Calculations on substitutional beryllium on the silicon site (BeSi) in zinc blende silicon carbide (3C polytype, charge -1, spin 1/2, about C3v symmetry, nucleus: C with 4 Si at 1.88 to 1.90 Å, 2.95 Å from the atom with the most spin, mean of 3 alike) with DD-PBE0 on HSE06 geometries yield an isotropic ¹³C hyperfine coupling constant of 13.1 MHz, a b(¹³C) (where A∥ = a + 2b) of 4.98 MHz and a Voronoi spin population of the atom of 0.045 electrons.